Calculated properties

Q: What does rev-vdW-DF2 give for the band of the wag of SiH2 bonded to two Si (one mode per cell) at the reacting site after the step Si2H6(g) → Si2H5* + H* (at two bonded surface atoms (bare Si and bare Si)) on otherwise H-covered Si(110) (1.3 nm² cell) (remark: the product may have lower forms)?
A: The harmonic wavenumber is 702 cm-1.

Q: What does RPBE//r²SCAN+rVV10 give for the etch step (*N)2(*NH)SiBr + HF(g) → (*N)2(*NH)SiF + HBr(g) (HF replacing Br) on β-Si$_{3}$N$_{4}$(0001) with a mixed termination of 6.0 NH$_{2}$ nm⁻² and 6.0 NH nm⁻² (1.50 nm² surface cell) (remark: r2SCAN+rVV10 missed its lab check on barriers)?
A: The activation barrier (from the adsorbed state) is 1.33 eV, the transition-state energy (relative to the separated reactants) is 0.87 eV and the reverse barrier (from the adsorbed products) is 1.65 eV.

Q: What does ωB97M-V//ωB97X-D3(BJ) give for gaseous GeMe(NH2)3 (name: triamino(methyl)germane)?
A: The N 2p share of the orbital emptied by vertical ionization is 98 % and the root-mean-square radius of the orbital emptied by vertical ionization is 1.9 Å.

Q: What does transition-state theory on optB88-vdW//r²SCAN+rVV10 give for the reaction Hf(NMe2)4 → HfC8H24N4(H)* (in which the surface's O-H bond parts, with what it took from the surface in brackets; Hf(NMe2)4 = tetrakis(dimethylamido)hafnium) at a full inhibitor layer of hexafluoroacetylacetone (enol) (bound by Hhfac + OH* → C5HO2F6* + H2O; 2.5 per nm²) on amorphous HfO$_{2}$ surface with an OH density of 6.7 nm⁻² (1.19 nm² supercell, gas pressure 10 Pa) (remark: not checked against measurements; an unconfirmed saddle; one patch of a glass that a learned potential made; other bonds change too; the product can fall back, so it assumes a further step that takes 1 s; with estimated vibrations)?
A: The log10 of the net rate per site in s⁻¹, ignoring competing reactions (150 °C) is -15.9, the log10 of the net rate per site in s⁻¹, ignoring competing reactions (250 °C) is -16.9 and the log10 of the net rate per site in s⁻¹, ignoring competing reactions (350 °C) is -17.5.